{"formula": "low-density a-InGaZnO4 (ρ = 5.24 g/cm³)", "case": "O atom (neighbours Ga at 1.87 Å (which has 4 O), Zn at 2.08 Å (4 O), Zn at 2.13 Å (4 O), In at 2.19 Å (6 O)), pristine structure from quench run 2, 1 eV line broadening, absolute energy scale set by the measured peak of ZnO", "xc": "r²SCAN with a full core hole", "remark": "not checked against measurements; a learned potential made the glass", "O K-edge absorption cross section at the 1st of 3 peaks [Mb]": 1.26, "O K-edge absorption cross section at the 2nd of 3 peaks [Mb]": 0.96, "absolute height of the 3rd of 3 oxygen K-edge absorption peaks [Mb]": 0.80}